Simulation summary

Task: estimate the optB88-vdW result for La6Sc3Pd2Ir10Sb9 (space group No. 3) (large pair separation).
Answer: density of states within about 0.4 eV of the Fermi level 0.645 states/eV per atom

Task: estimate the rVV10 result for Pt3Te8 (space group No. 148).
Answer: density of states within about 0.4 eV of the Fermi level 0.485 states/eV per atom

Task: estimate the DFT (LDA) result for a V_Ir^{0} center (8-fold site) in Sc4Ir3Ag (space group No. 123) (32-atom simulation cell).
Answer: density of states within about 0.4 eV of the Fermi level 0.625 states/eV per atom

Q: What does DFT (LDA) give for a Se_Te center in MoCu3Te4 (space group No. 215) (on 1 of 16 sublattice sites)?
A: The density of states within about 0.4 eV of the Fermi level is 0.708 states/eV per atom.

Task: estimate the DFT-HSE06 result for W substituting for Mo in MoPd6Zn (space group P4/mmm) (1 in 4).
Answer: density of states within about 0.4 eV of the Fermi level 0.292 states/eV per atom

Q: What does DFT (LDA) give for Hf substituting for Ca in CaMgSb (space group I4/mmm) (1 in 18)?
A: The density of states within about 0.4 eV of the Fermi level is 0.257 states/eV per atom.

Task: estimate the DFT-PBEsol result for a Cu_i^{0} center in Ag7Cu2 (space group No. 148) (36-atom simulation cell) (remark: doubtful).
Answer: density of states within about 0.4 eV of the Fermi level 0.244 states/eV per atom

Q: What does DFT (LDA) give for Si4C3Ge (space group Pm)?
A: The density of states within about 0.4 eV of the Fermi level is 0.098 states/eV per atom.